DFT results

Ti$_{4}$CN$_{3}$ (Pm$\bar{3}$m, #221), dilute Mg dopant by r2SCAN meta-GGA -> solution energy of Mg on the Ti site -0.84 eV, enthalpy of solution of Mg substituting for Ti at the solubility limit -0.14 eV, misfit volume of substitutional magnesium on the titanium sublattice 0.5 Å3